According to r2SCAN, a near-interface V_Si at SiO2/4H-SiC(11-20) (in 4H-SiC, d = 3.8 Å from interface 1, site CN = 4 (C)) (remark: one site in one model; the defect moves or rebonds away from this site; the same calculation in HSE06 missed its lab check) has an E_t − E_v (+2/+1), 4H-SiC of 0.77 eV, an E_t − E_v (+1/0), 4H-SiC of 1.62 eV and an E_t − E_v (0/-1), 4H-SiC of 1.25 eV.